r2SCAN meta-GGA predicts that orthorhombic V$_6$Mo$_5$Ir (Immm, no. 71) has a D(E$_F$) with spin-orbit interaction of 0.51 per eV per atom.